With DFT-r2SCAN, we obtain for RuOs2O6 in Pbcn, #60 a volume per atom of 10.3 Å³/atom. With DFT-r2SCAN, we obtain for BaMo2O7 in P-1, #2 a formation energy from the elements of -2.45 eV per atom. Calculations on NiGaTe2 in P-3m1, #164 with r²SCAN+rVV10 yield a density of 6.61 g/cc, a decomposition energy (negative if stable) of 15 meV/atom, an atomization energy per atom of 3.56 eV per atom and a DOS at the Fermi level of 0.33 per eV per atom. With r²SCAN+rVV10, we obtain for CeScCdH7 in C2/m a density of 5.16 g/cc, a decomposition energy (negative if stable) of 79 meV/atom, an atomization energy per atom of 3.06 eV per atom and a DOS at the Fermi level of 0.32 per eV per atom. With DFT-r2SCAN, we obtain for NbAs2 in C2/m, #12 a density of 7.38 g/cc, a decomposition energy (negative if stable) of -79 meV/atom, an atomization energy per atom of 4.65 eV per atom and a DOS at the Fermi level of 0.07 per eV per atom. Measurements on NbAs2 (C2/m) find a density of 7.41 g/cm³ (monoclinic). With DFT-r2SCAN, we obtain for Ba5GeN2 in P2_1/m, #11 (remark: the magnetic order is undecided) a net spin moment of 0.02 Bohr magnetons per atom. Calculations on BiTiO3 in Pnma, #62 with r²SCAN+U+rVV10 yield a site magnetic moment (max.) of 0.68 μ_B, a magnetisation μ0M of 0.00 T and an energy gain of the FM state over the most stable alternative spin configuration of -3 meV per magnetic atom. Calculations on Th2RuAl3 in P6_3/mmc, #194 with DFT-r2SCAN yield a formation energy from the elements of -0.54 eV per atom. With r²SCAN+U, we obtain for Be4MnO5 in Pmn2_1, #31 a density of 3.65 g/cc and a decomposition energy (negative if stable) of 78 meV/atom. With r²SCAN+U, we obtain for Cu5CoSc6O13 in Amm2 an energy lowering from the trial's own spin structure to the most stable one found, whether collinear or non-collinear of 0.0 meV per magnetic atom, a noncollinear stabilization energy with the crystal structure held fixed of 0.0 meV per magnetic atom, a stabilisation energy of non-collinear magnetic order with respect to the lowest-energy collinear order of 0.0 meV per magnetic atom, an energy lowering from the most stable planar or collinear to a non-coplanar spin structure of 0.0 meV per magnetic atom, a stabilization energy of the lowest collinear or noncollinear state relative to the ferromagnet of 251 meV per magnetic atom and a magnetization allowing for noncollinear spins of 0.00 T. Calculations on MnGeN2 in Pna21 with DFT-r2SCAN yield a net spin moment of 0.00 Bohr magnetons per atom. Calculations on Ba4CuInBi4 in Pna2_1, #33 with DFT-r2SCAN yield a volume per atom of 39.7 Å³/atom. With DFT-r2SCAN, we obtain for CaScO2 (0001) in R-3m, #166 a specific surface energy of 0.93 J/m^2. With DFT-r2SCAN, we obtain for Y7B in P2_1, #4 a site magnetic moment (max.) of 0.40 μ_B, a magnetisation μ0M of 0.19 T and an absolute DOS spin polarization at EF of 27 %. With DFT-r2SCAN, we obtain for BaC3P3O9NH10 in P-1, #2 a G of 17 GPa and a modulus of elasticity of 43 GPa. Calculations on W3SiN5 in C2/m with DFT-r2SCAN yield a site magnetic moment (max.) of 0.55 μ_B, a magnetisation μ0M of 0.00 T, an absolute DOS spin polarization at EF of 0.00 % and an energy gain of the FM state over the most stable alternative spin configuration of -76 meV per magnetic atom. Calculations on Mn2TaMoO6 in R3 with r²SCAN+U yield a calculated smallest direct gap of 3.29 eV. Calculations on Zn2AuInO4 in R-3m, #166 with DFT-HSE06 yield a calculated smallest direct gap of 2.39 eV and a calculated Eg (with SOC) of 0.73 eV. Calculations on V2O3 in Pbcn, #60 with r²SCAN+U yield a formation energy from the elements of -2.47 eV per atom. In experiments on V2O3 (hexagonal, R-3c), the formation enthalpy is -2.5264 eV/atom (298 K). Calculations on AcBN2 in P-1, #2 with r²SCAN+rVV10 yield a formation energy from the elements of -1.55 eV per atom. With DFT-r2SCAN, we obtain for Mn2PtAl in P4/mmm, #123 a site magnetic moment (max.) of 3.75 μ_B, a magnetisation μ0M of 0.00 T, an absolute DOS spin polarization at EF of 0.00 % and an energy gain of the FM state over the most stable alternative spin configuration of -71 meV per magnetic atom. Calculations on orthorhombic CaFeO3 with r²SCAN+U yield a volume per atom of 10.7 Å³/atom. Calculations on GaMo2O6 in Pc, #7 with r²SCAN+U yield a site magnetic moment (max.) of 1.07 μ_B and a magnetisation μ0M of 0.00 T. Calculations on Cs3RbPb2Sn2 in P23, #195 with r²SCAN+rVV10 yield a formation energy from the elements of -0.39 eV per atom.